According to HISS, Ag1 Ti4 Zn1 Zr6 (space group I4/mmm) has a near-Fermi-level density of states (DOS, window half-width ≈ 0.4 eV) of 0.793 states/eV per atom.

At the r²SCAN level, Au2 Cu1 Sc2 Zn1 (space group I4/mmm) shows a near-Fermi-level density of states (DOS, window half-width ≈ 0.4 eV) of 0.282 states/eV per atom.

According to HSE, Fe3ZnC (space group Pm-3m) has a near-Fermi-level density of states (DOS, window half-width ≈ 0.4 eV) of 0.432 states/eV per atom, a degree of spin polarisation around EF of -61.45 % and a maximum site-projected spin moment of 2.950 Bohr magnetons.

At the r²SCAN level, Au6 Hg2 Pt3 Zn1 (space group Cmm2) (under biaxial strain of +2% in the (100) plane, other dimensions fixed) shows a near-Fermi-level density of states (DOS, window half-width ≈ 0.4 eV) of 0.308 states/eV per atom, an elastic strain energy of 11.08 meV atom⁻¹ and a mean in-plane stress σ∥ (positive = tensile) of 4.882 GPa.

At the rev-vdW-DF2 level, TiSe2 (titanium diselenide) (space group Pbcn) ((001)-plane biaxial strain: -1.6%) (remark: doubtful) shows a near-Fermi-level density of states (DOS, window half-width ≈ 0.4 eV) of 0.429 states/eV per atom.

At the rev-vdW-DF2 level, Ca1 Co2 P1 Si1 (space group Fmm2) shows a near-Fermi-level density of states (DOS, window half-width ≈ 0.4 eV) of 0.657 states/eV per atom.

According to LAK, Ca6MgCd3In2 (space group I4mm) has a near-Fermi-level density of states (DOS, window half-width ≈ 0.4 eV) of 0.531 states/eV per atom.

At the OFR2 level, Mg2NbPb (space group C2/m) shows a near-Fermi-level density of states (DOS, window half-width ≈ 0.4 eV) of 0.645 states/eV per atom.